DFT results

formula; symmetry; case; functional; remark; result
Ta2MoCo; P4/mmm, tetragonal; (1 1 0)-oriented surface, 8.9 Å thick; DFT-r2SCAN; -; density of states within about 0.2 eV of the Fermi level 0.748 states/eV per atom
MnRu5Al4; P4/mmm; neutral Mn-on-Al antisite (site 2 of 2), 40-atom cell, from the pure elements; DFT-PBEsol; -; formation energy 1.00 eV
ordered Cd0.875Zn0.125S; Imm2, orthorhombic; neutral S-site vacancy (V_{S}) (next to 5 Cd and 1 Zn), vs. pure elements, 32 atoms/cell; DFT-HSE06; doubtful: it includes the strain energy of another functional's geometry; formation energy 2.10 eV
CaY2Ru; P4/mmm, tetragonal; (1 1 0)-oriented surface, 12.0 Å thick; DFT (LDA); doubtful; density of states within about 0.2 eV of the Fermi level 0.951 states/eV per atom